orthorhombic In₂GaBP₄ (Pmm2) | AM05 (remark: doubtful: it includes the strain energy of another functional's geometry) | energy of mixing from Ga3BP4 and In3BP4 in the Pmm2 structure: 33.01 meV/atom